First-principles data

* Ba₂LaIn₃ (Cmmm): DFT-r2SCAN bare intraband plasma frequency ħω_p 2.30 eV, minimum unscreened plasma energy over polarizations 1.69 eV, energy of the lowest plasmon mode 9.73 eV, plasmonic figure of merit −ε′/ε″ at 633 nm 0.43, solar absorptance of an opaque sample 40 %, light transmittance τv of a 10 nm layer 29 %